First-principles data

Within r2SCAN+D3(BJ), Sb<sub>Te</sub> in Ga1 In1 Se1 Te1 (#160) (1 of 7 replaced) is found to have an a-axis lattice constant of 4.069 Å, a cell parameter along the c axis of 24.78 Å, a doped-site bond distance d<sub>avg</sub>, averaged over the 3 nearest neighbours of 2.611 Å and a per-atom volume change ΔV/V<sub>0</sub> of -0.939 %.
Within DFT (LDA), titanium trisulfide (#11) is found to have a bulk modulus B of 49 GPa.